{"formula": "Ni3PtO8", "sg": "P-3m1", "xc": "BEEF-vdW", "m_e* [m0]": 1.25}
{"formula": "monoclinic CaBiS₂Br(1 1 0) surface", "sg": "C2/m, No. 12", "case": "7.7 Å thick layer", "xc": "r2SCAN", "surface formation energy [J/m2]": 0.4}